- 4H-silicon carbide in No. 186, carbon-site oxygen (OC), 4H polytype, charge +1, spin 1/2, on the hexagonal site of C, about Cs symmetry, nucleus: C with 4 Si at 1.88 to 1.90 Å, 4.59 Å from the atom with the most spin, mean of 2 alike: DD-PBE0 on HSE06 geometries isotropic ¹³C hyperfine coupling a 18.8 MHz, axial ¹³C hyperfine coupling b (A∥ = a + 2b) 0.97 MHz, net spin on the atom (in its Voronoi cell) 0.012 electrons